Calculated properties

At the rev-vdW-DF2 level, the band of the O-H stretch of weakly hydrogen-bonded OH bonded to Si (the higher in wavenumber of 2 such; 2 modes per cell) at the reacting site before the step Hf-O-H* + HfCl4 → Hf-O-HfCl3* + HCl (earlier: HfCl4 binds at O-H and loses Cl as HCl, then H2O replaces the grafted group's Cl with OH, releasing HCl (three times)) on Q³ α-cristobalite SiO2(101) surface (4.9 SiOH nm⁻²) (A_cell = 1.6 nm²) (remark: such values missed their lab check in r2SCAN+rVV10) shows a harmonic wavenumber (intensity-weighted mean) of 3623 cm-1.